First-principles data

Within rev-vdW-DF2, the reaction Ru(cod)(CO)3* → Ru(CO)3* + cod* on Ru(0001) precovered with 1.3 cod per nm² (1.59 nm² cell, cod: 1,5-cyclooctadiene) (remark: this method missed its lab check on clean surfaces' barriers; an adsorbed state may be short-lived; only an estimate, as no saddle converged) is found to have an activation barrier from the adsorbed reactant of 2.88 eV.
CH3C(O)CHCCCH(a) → CH2C(O)CHCCCH(a) + H(a) on the Rh(100) facet was studied in rev-vdW-DF2 (remark: this method missed its lab check), where its activation barrier from the adsorbed reactant equals 0.41 eV.
the bond-breaking step MoOF$_{4}$* → MoF$_{4}$* + oxygen adatom on molybdenum (110) with a preadsorbed CH$_{3}$ density of 7.1 nm⁻² (periodic surface cell of 1.12 square nanometres) was studied in r2SCAN+rVV10//rev-vdW-DF2 (remark: the same calculation in rev-vdW-DF2 missed its lab check on clean surfaces' barriers; the layer rearranges into a higher form than its reference, and a lower one may exist), where its activation barrier from the adsorbed reactant equals 0.40 eV and its energy of the transition state less that on the clean surface, both relative to the gas equals 1.97 eV.
the reaction SiH(CH3)3* → SiH(CH3)2* + CH3* on Ir(111) precovered with 11.6 F per nm² (1.03 nm² cell) was studied in r2SCAN+rVV10//rev-vdW-DF2 (remark: the same calculation in rev-vdW-DF2 missed its lab check on clean surfaces' barriers; an adsorbed state may be short-lived; only an estimate, as no saddle converged), where its activation barrier from the adsorbed reactant equals 0.46 eV.
Within RPBE//rev-vdW-DF2, the reaction [CH3][N]1[SiH]2[N]([CH3])[C]12[CH3]* → cyclo[C(CH3)(NCH3)N(CH3)SiH]* on Ni/Si-terminated NiSi(010) (axes b < a < c) (remark: a pose with a barely broken bond is lower; it probably has a faster way to split; further bonds break past the saddle; the top lies below the separated reactants or products) is found to have an activation barrier from the adsorbed reactant of 0.34 eV.
Within optB88-vdW//rev-vdW-DF2, the dissociation of adsorbed cyclo[C(CH$_{2}$CH$_{3}$)(SiH)CHCHCHCH] into adsorbed EtCp and SiH on the Co/Si-terminated (110) surface of CoSi$_{2}$ (remark: the same calculation in rev-vdW-DF2 missed its lab check) is found to have an activation barrier from the adsorbed reactant of 0.74 eV.
the reaction Al(CH3CH(CH2)CH3)(dmap)* → Al(CH3CH(CH2)CH3)* + dmap* on Al/Cu-terminated η2-CuAl(001) (axes b < c < a) (dmap: 1-dimethylamino-2-propoxide) was studied in optB88-vdW//rev-vdW-DF2 (remark: the same calculation in rev-vdW-DF2 missed its lab check; DFT didn't follow the whole path), where its activation barrier from the adsorbed reactant equals 1.41 eV.
Within RPBE//rev-vdW-DF2, the reaction Cu(P(CH3)3)(Cp)* → Cu(cyclo[CCHCHCHCH])(P(CH3)3)* + H* on Al-terminated θ-CuAl2(001) precovered with 6.0 C2H5 per nm² (periodic surface cell of 1.83 square nanometres) (remark: the surface itself rearranges; it may split as it lands; the barrier may be too high, as the path starts above the reactants' lowest state; the layer rearranges into a higher form than its reference, and a lower one may exist; the search may have missed a lower arrangement of the layer; the reactant is unbound in this method, so this means little) is found to have an activation barrier from the adsorbed reactant of 4.01 eV.
the reaction AlCl3* → AlCl2* + Cl* on Al-terminated RuAl(100) precovered with 1.9 tmm per nm² (1.07 nm² cell, tmm: trimethylenemethane) was studied in rev-vdW-DF2 (remark: this method missed its lab check on clean surfaces' barriers; the saddle has no imaginary mode on a rigid slab; the saddle is mainly another motion than the bond's breaking), where its activation barrier from the adsorbed reactant equals 1.06 eV and its energy of the transition state relative to the gas-phase reactant equals -1.52 eV.
Within r2SCAN+rVV10//rev-vdW-DF2, the ligand dissociation step Al(CH$_{3}$CH(CH$_{2}$)CH$_{3}$)(CH$_{2}$CHCH$_{2}$)_ads → Al(CH$_{2}$CHCH$_{2}$)_ads + CH$_{3}$CH(CH$_{2}$)CH$_{3}$_ads on the Al-terminated NiAl(100) slab (remark: the same calculation in rev-vdW-DF2 missed its lab check) is found to have an activation barrier from the adsorbed reactant of 1.04 eV.